Relaxed structures from a DFT study of Bi on Si's site next to Sb on Si's site in Si (Fd-3m)

They can include metastable forms and reference structures, such as a clean host or a free molecule. Learned potentials proposed many of the starting structures, and made any amorphous part.

A periodic cell (BiSbSi214), relaxed in HSE06:
216
Lattice="16.3327 0 0 0 0 16.3327 0 -16.3327 0" pbc="T T T"
Si 11.566 -15.651 0.682
Si 0.682 -15.649 0.684
Si 6.132 -15.65 0.685
Si 3.406 -12.924 0.682
Si 8.847 -12.929 0.681
Si 14.29 -12.928 0.682
Si 0.682 -10.213 0.676
Si 6.125 -10.207 0.682
Si 11.567 -10.208 0.681
Si 3.406 -7.485 0.682
Si 8.845 -7.486 0.682
Si 14.288 -7.493 0.685
Si 0.681 -4.767 0.683
Si 6.124 -4.767 0.682
Si 11.562 -4.767 0.682
Si 3.406 -2.042 0.683
Si 8.851 -2.044 0.676
Si 14.288 -2.043 0.684
Si 4.766 -14.285 2.037
Si 10.207 -14.289 2.041
Si 15.651 -14.288 2.041
Si 2.046 -11.561 2.037
Si 7.486 -11.568 2.042
Si 12.928 -11.569 2.041
Si 15.65 -8.866 2.023
Si 4.765 -8.845 2.044
Si 10.207 -8.847 2.042
Si 2.044 -6.127 2.04
Si 7.484 -6.127 2.044
Si 12.924 -6.127 2.037
Si 4.766 -3.406 2.04
Si 10.199 -3.407 2.037
Si 15.65 -3.406 2.041
Si 2.045 -0.679 2.041
Si 7.505 -0.679 2.023
Si 12.927 -0.68 2.041
Si 3.411 -15.648 3.393
Si 8.843 -15.65 3.395
Si 14.288 -15.649 3.401
Si 0.682 -12.916 3.388
Si 6.126 -12.93 3.402
Si 11.567 -12.928 3.4
Si 3.406 -10.207 3.403
Si 8.845 -10.206 3.402
Si 14.288 -10.204 3.395
Si 0.685 -7.524 3.365
Si 6.121 -7.482 3.407
Si 11.568 -7.487 3.402
Si 3.398 -4.759 3.404
Si 8.846 -4.767 3.403
Si 14.287 -4.772 3.393
Si 0.687 -2.048 3.396
Si 6.163 -2.047 3.365
Si 11.555 -2.043 3.388
Si 2.045 -14.271 4.742
Si 15.653 -11.556 4.75
Si 15.643 -6.19 4.699
Si 12.909 -3.407 4.741
Si 4.829 -0.672 4.699
Si 10.194 -0.682 4.75
Si 7.49 -14.285 4.762
Si 12.926 -14.288 4.762
Si 4.766 -11.569 4.761
Si 10.207 -11.568 4.761
Si 12.924 -8.852 4.762
Si 2.044 -8.848 4.761
Si 7.484 -8.845 4.762
Si 4.759 -6.12 4.769
Si 10.208 -6.127 4.761
Si 2.038 -3.399 4.77
Si 7.487 -3.406 4.761
Si 15.655 -0.683 4.751
Si 0.651 -15.599 6.09
Si 6.134 -15.648 6.116
Si 11.541 -15.644 6.104
Si 3.403 -12.926 6.124
Si 8.846 -12.924 6.121
Si 14.282 -12.902 6.104
Si 0.681 -10.206 6.122
Si 6.124 -10.207 6.122
Si 11.562 -10.207 6.121
Si 3.398 -7.485 6.129
Si 8.846 -7.485 6.122
Si 14.287 -7.495 6.116
Si 0.654 -4.837 6.052
Si 6.124 -4.759 6.129
Si 11.565 -4.764 6.124
Si 3.476 -2.016 6.052
Si 8.844 -2.042 6.122
Si 14.238 -2.013 6.09
Si 15.466 -3.565 7.323
Si 2.204 -0.495 7.324
Si 4.786 -14.271 7.482
Si 10.2 -14.284 7.485
Si 15.634 -14.247 7.468
Si 2.042 -11.565 7.485
Si 7.491 -11.561 7.481
Si 12.923 -11.561 7.485
Si 10.199 -8.852 7.481
Si 4.766 -8.848 7.483
Si 15.65 -8.848 7.483
Si 2.038 -6.118 7.49
Si 7.487 -6.127 7.483
Si 12.909 -6.147 7.482
Si 4.757 -3.399 7.49
Si 10.204 -3.403 7.485
Si 7.486 -0.679 7.483
Si 12.886 -0.663 7.468
Sb 1.317 -2.678 8.211
Si 8.843 -15.649 8.846
Si 14.176 -15.538 8.768
Si 0.678 -12.921 8.85
Si 6.14 -12.916 8.846
Si 11.548 -12.91 8.846
Si 3.406 -10.206 8.847
Si 8.851 -10.213 8.845
Si 14.288 -10.205 8.846
Si 0.687 -7.493 8.841
Si 6.163 -7.524 8.842
Si 11.554 -7.501 8.846
Si 8.844 -4.767 8.847
Si 6.132 -2.048 8.841
Si 11.559 -2.039 8.85
Si 3.437 -15.599 8.876
Si 3.475 -4.837 8.873
Si 14.238 -4.798 8.876
Bi 15.804 -0.832 10.056
Si 7.486 -14.288 10.209
Si 12.892 -14.253 10.219
Si 2.059 -14.247 10.226
Si 4.778 -11.556 10.207
Si 10.199 -11.561 10.209
Si 15.65 -11.56 10.21
Si 7.505 -8.866 10.21
Si 2.045 -8.848 10.21
Si 12.927 -8.848 10.209
Si 4.829 -6.19 10.217
Si 10.194 -6.139 10.207
Si 15.655 -6.137 10.205
Si 7.486 -3.406 10.21
Si 12.886 -3.42 10.226
Si 4.776 -0.683 10.205
Si 10.199 -0.679 10.21
Si 2.204 -3.565 10.394
Si 11.559 -15.651 11.571
Si 6.126 -15.649 11.573
Si 3.423 -12.902 11.578
Si 8.846 -12.928 11.571
Si 14.289 -12.92 11.571
Si 0.682 -10.205 11.572
Si 6.132 -10.204 11.572
Si 11.566 -10.207 11.571
Si 3.411 -7.495 11.573
Si 8.843 -7.493 11.572
Si 14.288 -7.487 11.572
Si 0.651 -4.798 11.622
Si 6.134 -4.772 11.573
Si 11.541 -4.784 11.578
Si 3.437 -2.013 11.622
Si 8.843 -2.043 11.572
Si 0.759 -15.538 11.684
Si 14.177 -2.12 11.684
Si 4.766 -14.287 12.934
Si 10.204 -14.288 12.933
Si 2.042 -11.561 12.937
Si 7.486 -11.569 12.932
Si 12.927 -11.565 12.933
Si 4.766 -8.852 12.936
Si 10.207 -8.848 12.932
Si 15.651 -8.848 12.933
Si 7.49 -6.127 12.936
Si 12.926 -6.127 12.934
Si 10.2 -3.404 12.937
Si 7.486 -0.68 12.933
Si 15.641 -14.253 12.969
Si 2.045 -6.147 12.951
Si 4.786 -3.407 12.951
Si 15.634 -3.421 12.974
Si 2.059 -0.663 12.974
Si 12.892 -0.67 12.968
Si 8.846 -15.651 14.294
Si 14.289 -15.651 14.301
Si 3.423 -15.644 14.319
Si 0.681 -12.91 14.312
Si 6.128 -12.928 14.293
Si 11.568 -12.929 14.292
Si 3.406 -10.207 14.298
Si 8.847 -10.208 14.293
Si 14.29 -10.207 14.294
Si 0.682 -7.501 14.306
Si 6.126 -7.487 14.292
Si 11.567 -7.489 14.293
Si 3.403 -4.764 14.295
Si 8.846 -4.767 14.298
Si 14.282 -4.784 14.319
Si 0.678 -2.039 14.301
Si 6.14 -2.043 14.306
Si 11.548 -2.042 14.312
Si 2.042 -14.284 15.66
Si 7.486 -14.289 15.653
Si 12.927 -14.288 15.656
Si 4.766 -11.568 15.653
Si 10.207 -11.568 15.653
Si 15.651 -11.561 15.661
Si 2.046 -8.852 15.661
Si 7.486 -8.847 15.654
Si 12.928 -8.848 15.653
Si 4.766 -6.127 15.653
Si 10.207 -6.127 15.653
Si 15.653 -6.139 15.666
Si 2.042 -3.403 15.656
Si 7.491 -3.407 15.661
Si 12.923 -3.404 15.66
Si 4.778 -0.682 15.666
Si 10.199 -0.679 15.661
Si 15.65 -0.679 15.661

A periodic cell (BiSbSi214, charge +2), relaxed in HSE06:
216
Lattice="16.3327 0 0 0 0 16.3327 0 -16.3327 0" pbc="T T T"
Si 11.566 -15.65 0.681
Si 0.684 -15.647 0.685
Si 6.136 -15.647 0.686
Si 3.41 -12.924 0.683
Si 8.848 -12.927 0.679
Si 14.289 -12.927 0.681
Si 0.685 -10.2 0.687
Si 6.127 -10.207 0.681
Si 11.567 -10.209 0.679
Si 3.407 -7.487 0.682
Si 8.846 -7.488 0.681
Si 14.286 -7.496 0.686
Si 0.682 -4.769 0.683
Si 6.126 -4.768 0.682
Si 11.563 -4.77 0.683
Si 3.409 -2.042 0.683
Si 8.84 -2.045 0.687
Si 14.286 -2.045 0.685
Si 4.771 -14.285 2.038
Si 10.207 -14.287 2.038
Si 15.652 -14.286 2.038
Si 2.048 -11.561 2.037
Si 7.488 -11.567 2.039
Si 12.927 -11.568 2.038
Si 15.651 -8.851 2.037
Si 4.767 -8.847 2.041
Si 10.207 -8.848 2.039
Si 2.045 -6.128 2.039
Si 7.486 -6.128 2.041
Si 12.925 -6.131 2.038
Si 4.767 -3.406 2.039
Si 10.2 -3.408 2.037
Si 15.65 -3.408 2.036
Si 2.048 -0.678 2.036
Si 7.491 -0.678 2.037
Si 12.925 -0.68 2.038
Si 3.409 -15.649 3.392
Si 8.841 -15.647 3.391
Si 14.286 -15.646 3.392
Si 0.68 -12.915 3.387
Si 6.127 -12.926 3.4
Si 11.565 -12.925 3.396
Si 3.407 -10.206 3.401
Si 8.846 -10.207 3.4
Si 14.286 -10.202 3.391
Si 0.686 -7.502 3.385
Si 6.126 -7.487 3.401
Si 11.565 -7.488 3.4
Si 3.408 -4.769 3.397
Si 8.845 -4.768 3.401
Si 14.288 -4.77 3.392
Si 0.684 -2.044 3.386
Si 6.142 -2.047 3.385
Si 11.555 -2.04 3.387
Si 2.054 -14.266 4.736
Si 15.655 -11.549 4.743
Si 15.643 -6.159 4.729
Si 2.041 -3.402 4.746
Si 12.905 -3.414 4.736
Si 4.798 -0.671 4.729
Si 10.189 -0.683 4.743
Si 15.654 -0.682 4.737
Si 7.489 -14.286 4.757
Si 12.926 -14.287 4.752
Si 4.769 -11.564 4.759
Si 10.207 -11.567 4.759
Si 2.045 -8.848 4.759
Si 7.486 -8.847 4.76
Si 12.925 -8.85 4.757
Si 4.766 -6.127 4.761
Si 10.204 -6.129 4.759
Si 7.488 -3.406 4.759
Si 0.667 -15.618 6.072
Si 6.135 -15.649 6.118
Si 11.535 -15.641 6.089
Si 3.407 -12.922 6.12
Si 8.844 -12.924 6.117
Si 14.28 -12.895 6.089
Si 0.682 -10.205 6.118
Si 6.126 -10.206 6.12
Si 11.563 -10.205 6.117
Si 3.408 -7.49 6.118
Si 8.845 -7.487 6.12
Si 14.288 -7.496 6.118
Si 0.696 -4.82 6.068
Si 6.13 -4.769 6.118
Si 11.562 -4.768 6.12
Si 3.459 -2.056 6.067
Si 8.844 -2.043 6.118
Si 14.257 -2.028 6.072
Si 15.517 -3.554 7.334
Si 2.194 -0.545 7.333
Si 15.669 -14.23 7.436
Si 12.869 -0.697 7.436
Si 4.792 -14.266 7.474
Si 10.197 -14.285 7.48
Si 2.049 -11.56 7.479
Si 7.49 -11.561 7.479
Si 12.925 -11.558 7.48
Si 10.2 -8.851 7.479
Si 15.651 -8.851 7.479
Si 4.768 -8.848 7.482
Si 12.905 -6.152 7.474
Si 2.041 -6.142 7.485
Si 7.488 -6.128 7.482
Si 4.781 -3.402 7.485
Si 10.2 -3.409 7.479
Si 7.491 -0.678 7.479
Si 14.105 -15.466 8.661
Sb 0.807 -2.167 8.72
Si 8.842 -15.647 8.843
Si 0.679 -12.904 8.848
Si 6.141 -12.915 8.847
Si 11.53 -12.89 8.835
Si 3.409 -10.205 8.845
Si 8.84 -10.2 8.843
Si 14.286 -10.203 8.843
Si 0.684 -7.502 8.843
Si 6.142 -7.502 8.841
Si 11.554 -7.501 8.847
Si 3.459 -4.82 8.831
Si 8.844 -4.769 8.845
Si 6.141 -2.044 8.843
Si 11.544 -2.04 8.848
Si 3.455 -15.617 8.86
Si 14.257 -4.816 8.86
Si 7.489 -14.286 10.207
Si 2.092 -14.229 10.191
Si 12.869 -14.229 10.219
Si 15.651 -11.551 10.209
Si 4.785 -11.549 10.204
Si 10.187 -11.548 10.212
Si 2.048 -8.851 10.209
Si 7.49 -8.851 10.209
Si 12.925 -8.85 10.207
Si 4.798 -6.159 10.216
Si 15.654 -6.151 10.206
Si 10.188 -6.145 10.204
Si 12.869 -3.453 10.191
Si 7.49 -3.408 10.209
Si 4.79 -0.682 10.206
Si 10.191 -0.679 10.209
Si 2.193 -3.554 10.342
Bi 15.516 -0.544 10.344
Si 11.554 -15.656 11.565
Si 6.135 -15.646 11.574
Si 3.438 -12.895 11.58
Si 8.846 -12.927 11.57
Si 14.295 -12.914 11.565
Si 0.684 -10.203 11.573
Si 6.136 -10.202 11.574
Si 11.567 -10.207 11.57
Si 3.409 -7.496 11.571
Si 8.841 -7.496 11.574
Si 14.285 -7.496 11.574
Si 0.667 -4.815 11.603
Si 6.135 -4.77 11.571
Si 11.534 -4.798 11.58
Si 3.455 -2.028 11.603
Si 8.842 -2.045 11.573
Si 0.867 -15.465 11.755
Si 14.104 -2.228 11.755
Si 4.775 -14.287 12.934
Si 10.206 -14.287 12.933
Si 2.047 -11.558 12.935
Si 7.489 -11.568 12.933
Si 12.927 -11.566 12.933
Si 4.77 -8.849 12.935
Si 10.207 -8.85 12.933
Si 15.652 -8.85 12.934
Si 7.489 -6.131 12.935
Si 12.926 -6.135 12.934
Si 10.197 -3.407 12.935
Si 7.489 -0.68 12.934
Si 15.641 -14.229 12.991
Si 2.053 -6.152 12.954
Si 15.669 -3.452 12.991
Si 4.791 -3.414 12.954
Si 2.092 -0.697 12.991
Si 12.869 -0.669 12.991
Si 8.846 -15.65 14.293
Si 14.295 -15.656 14.306
Si 3.438 -15.64 14.325
Si 0.692 -12.89 14.33
Si 6.131 -12.925 14.295
Si 11.569 -12.929 14.291
Si 3.41 -10.204 14.296
Si 8.848 -10.209 14.293
Si 14.289 -10.207 14.293
Si 0.68 -7.501 14.305
Si 6.127 -7.488 14.294
Si 11.564 -7.492 14.295
Si 3.407 -4.768 14.298
Si 8.844 -4.77 14.297
Si 14.28 -4.799 14.325
Si 11.529 -2.053 14.33
Si 0.679 -2.04 14.316
Si 6.14 -2.04 14.305
Si 2.047 -14.285 15.663
Si 7.489 -14.287 15.653
Si 12.927 -14.287 15.654
Si 4.768 -11.567 15.653
Si 10.208 -11.569 15.652
Si 15.648 -11.548 15.673
Si 2.047 -8.851 15.659
Si 7.488 -8.848 15.653
Si 12.927 -8.85 15.653
Si 4.768 -6.129 15.656
Si 10.206 -6.129 15.653
Si 15.655 -6.145 15.671
Si 2.048 -3.409 15.66
Si 7.49 -3.408 15.659
Si 12.924 -3.407 15.663
Si 4.784 -0.683 15.671
Si 10.187 -0.676 15.672
Si 15.651 -0.679 15.669

A periodic cell (BiSbSi214, charge +1, net moment 1 μB), relaxed in HSE06:
216
Lattice="16.3327 0 0 0 0 16.3327 0 -16.3327 0" pbc="T T T"
Si 0.687 -15.652 0.679
Si 6.139 -15.652 0.683
Si 11.57 -15.654 0.678
Si 3.411 -12.93 0.678
Si 8.852 -12.932 0.675
Si 14.293 -12.93 0.678
Si 0.687 -10.204 0.684
Si 6.13 -10.211 0.677
Si 11.571 -10.212 0.675
Si 3.41 -7.491 0.677
Si 8.851 -7.491 0.677
Si 14.291 -7.5 0.683
Si 0.686 -4.773 0.679
Si 6.13 -4.771 0.677
Si 11.569 -4.772 0.678
Si 3.412 -2.046 0.679
Si 8.844 -2.048 0.684
Si 14.291 -2.048 0.679
Si 4.773 -14.29 2.034
Si 10.211 -14.292 2.036
Si 15.656 -14.291 2.034
Si 2.05 -11.566 2.033
Si 7.491 -11.572 2.036
Si 12.931 -11.572 2.036
Si 4.77 -8.85 2.037
Si 10.211 -8.852 2.036
Si 15.654 -8.856 2.032
Si 2.048 -6.132 2.035
Si 7.49 -6.131 2.037
Si 12.929 -6.134 2.034
Si 4.771 -3.409 2.035
Si 10.205 -3.411 2.033
Si 15.654 -3.411 2.033
Si 2.05 -0.682 2.033
Si 7.495 -0.682 2.032
Si 12.93 -0.684 2.034
Si 3.413 -15.653 3.388
Si 8.844 -15.652 3.388
Si 14.29 -15.651 3.391
Si 0.683 -12.92 3.383
Si 6.13 -12.931 3.397
Si 11.57 -12.931 3.394
Si 3.41 -10.211 3.397
Si 8.851 -10.211 3.397
Si 14.291 -10.205 3.388
Si 0.69 -7.509 3.378
Si 6.129 -7.49 3.398
Si 11.57 -7.491 3.397
Si 3.41 -4.771 3.394
Si 8.85 -4.771 3.397
Si 14.293 -4.774 3.388
Si 6.149 -2.05 3.378
Si 0.687 -2.048 3.384
Si 11.559 -2.044 3.383
Si 2.055 -14.272 4.734
Si 15.658 -11.553 4.739
Si 15.649 -6.167 4.721
Si 2.044 -3.405 4.746
Si 12.911 -3.416 4.733
Si 4.806 -0.677 4.721
Si 10.192 -0.686 4.739
Si 15.658 -0.686 4.739
Si 7.493 -14.29 4.754
Si 12.931 -14.292 4.753
Si 4.771 -11.57 4.756
Si 10.211 -11.572 4.757
Si 2.048 -8.852 4.756
Si 7.49 -8.851 4.757
Si 12.929 -8.853 4.754
Si 4.768 -6.129 4.759
Si 10.209 -6.132 4.756
Si 7.492 -3.409 4.756
Si 6.139 -15.653 6.114
Si 0.671 -15.619 6.076
Si 11.541 -15.648 6.089
Si 3.409 -12.928 6.118
Si 8.849 -12.93 6.116
Si 14.288 -12.902 6.089
Si 0.686 -10.209 6.115
Si 6.13 -10.211 6.117
Si 11.569 -10.21 6.116
Si 3.41 -7.494 6.117
Si 8.85 -7.491 6.117
Si 14.293 -7.5 6.114
Si 0.696 -4.825 6.062
Si 6.133 -4.771 6.117
Si 11.567 -4.77 6.118
Si 3.465 -2.056 6.062
Si 8.848 -2.046 6.115
Si 14.258 -2.032 6.076
Si 15.52 -3.563 7.324
Si 2.203 -0.548 7.325
Si 15.667 -14.237 7.437
Si 12.877 -0.695 7.437
Si 4.794 -14.272 7.472
Si 10.205 -14.29 7.479
Si 2.05 -11.565 7.477
Si 7.494 -11.566 7.477
Si 12.93 -11.566 7.479
Si 4.771 -8.852 7.479
Si 10.205 -8.855 7.477
Si 15.654 -8.855 7.477
Si 12.911 -6.154 7.472
Si 2.044 -6.142 7.483
Si 7.492 -6.132 7.479
Si 4.781 -3.405 7.483
Si 10.204 -3.411 7.477
Si 7.494 -0.682 7.477
Si 14.099 -15.46 8.657
Sb 0.858 -2.218 8.669
Si 8.848 -15.652 8.84
Si 0.685 -12.915 8.843
Si 6.144 -12.92 8.844
Si 11.536 -12.897 8.838
Si 3.412 -10.209 8.842
Si 8.844 -10.204 8.84
Si 14.291 -10.209 8.84
Si 0.687 -7.504 8.84
Si 6.149 -7.51 8.837
Si 11.559 -7.505 8.844
Si 3.465 -4.826 8.831
Si 8.848 -4.773 8.842
Si 6.143 -2.048 8.84
Si 11.554 -2.045 8.843
Si 3.451 -15.619 8.856
Si 14.258 -4.812 8.856
Si 7.493 -14.291 10.204
Si 2.09 -14.237 10.193
Si 12.875 -14.236 10.216
Si 4.788 -11.553 10.202
Si 10.19 -11.551 10.208
Si 15.654 -11.561 10.205
Si 2.05 -8.855 10.206
Si 7.495 -8.856 10.206
Si 12.93 -8.853 10.204
Si 4.806 -6.167 10.21
Si 10.192 -6.148 10.202
Si 15.658 -6.149 10.202
Si 12.877 -3.451 10.193
Si 7.494 -3.411 10.206
Si 4.788 -0.686 10.202
Si 10.2 -0.682 10.205
Si 2.203 -3.563 10.339
Bi 15.547 -0.575 10.313
Si 6.137 -15.651 11.57
Si 11.561 -15.656 11.565
Si 3.438 -12.902 11.572
Si 8.849 -12.93 11.567
Si 14.295 -12.922 11.565
Si 0.687 -10.209 11.569
Si 6.139 -10.205 11.569
Si 11.57 -10.209 11.567
Si 3.413 -7.5 11.567
Si 8.844 -7.5 11.569
Si 14.29 -7.497 11.57
Si 0.671 -4.812 11.602
Si 6.139 -4.774 11.567
Si 11.541 -4.798 11.572
Si 3.451 -2.032 11.602
Si 8.848 -2.047 11.569
Si 0.87 -15.46 11.76
Si 14.099 -2.231 11.76
Si 4.774 -14.292 12.928
Si 10.208 -14.292 12.929
Si 2.048 -11.566 12.93
Si 7.492 -11.572 12.929
Si 12.931 -11.569 12.929
Si 4.773 -8.853 12.93
Si 10.211 -8.852 12.929
Si 15.656 -8.853 12.929
Si 2.055 -6.154 12.948
Si 7.493 -6.134 12.93
Si 12.931 -6.135 12.928
Si 4.794 -3.416 12.948
Si 10.205 -3.409 12.93
Si 7.493 -0.684 12.929
Si 15.644 -14.236 12.985
Si 15.667 -3.451 12.983
Si 2.09 -0.695 12.983
Si 12.875 -0.672 12.985
Si 8.849 -15.654 14.29
Si 14.295 -15.656 14.299
Si 3.438 -15.648 14.318
Si 0.689 -12.897 14.324
Si 6.133 -12.931 14.29
Si 11.573 -12.934 14.287
Si 3.411 -10.21 14.291
Si 8.852 -10.212 14.289
Si 14.293 -10.209 14.29
Si 0.683 -7.505 14.301
Si 6.13 -7.491 14.29
Si 11.57 -7.493 14.29
Si 3.409 -4.77 14.293
Si 8.849 -4.772 14.291
Si 14.288 -4.798 14.318
Si 11.536 -2.05 14.324
Si 0.685 -2.045 14.305
Si 6.144 -2.044 14.301
Si 7.492 -14.292 15.649
Si 4.77 -11.572 15.648
Si 10.212 -11.573 15.648
Si 7.491 -8.852 15.649
Si 12.931 -8.852 15.649
Si 10.211 -6.131 15.648
Si 2.048 -14.29 15.655
Si 12.931 -14.292 15.652
Si 15.652 -11.551 15.669
Si 2.05 -8.855 15.655
Si 4.771 -6.132 15.651
Si 15.658 -6.148 15.667
Si 2.05 -3.411 15.655
Si 7.494 -3.411 15.655
Si 12.93 -3.409 15.655
Si 4.788 -0.686 15.667
Si 10.19 -0.68 15.669
Si 15.654 -0.682 15.659
